Simulation summary

compound & space group & system & method & result \\
\hline
CH4P2Te & P21212 & at 0.5 GPa & LDA & V/N 14 Å³ per atom \\
K$_{7}$AgO$_{4}$ & #44 & - & vdW-DF3-opt2 & calculated E$_{g}$^dir 0.405 eV \\